Computed values

Q: What does r2SCAN+rVV10 with independent particles and HSE06's gap, at long wavelengths give for Ba₁₆GeO₁₇ (P1)?
A: The zero-frequency birefringence at the independent-particle level is 0.003 and the index of refraction n(λ → ∞) at the independent-particle level is 1.98.

Task: estimate the r2SCAN+rVV10 with independent particles and HSE06's gap, at long wavelengths result for Zn₄Sn₂SeS₃Cl₈ (Pm).
Answer: zero-frequency birefringence at the independent-particle level 0.112 and index of refraction n(λ → ∞) at the independent-particle level 2.11

Q: What does r2SCAN with independent particles and HSE06's gap, at long wavelengths give for alpha-gallium nitride?
A: The zero-frequency birefringence at the independent-particle level is 0.024 and the index of refraction n(λ → ∞) at the independent-particle level is 2.22.
In experiments on GaN (P63mc), the refractive index is 2.3 (wurtzite, 300 K).

Q: What does r2SCAN with independent particles and HSE06's gap, at long wavelengths give for orthorhombic InS (Pnnm)?
A: The zero-frequency birefringence at the independent-particle level is 0.299 and the index of refraction n(λ → ∞) at the independent-particle level is 2.89.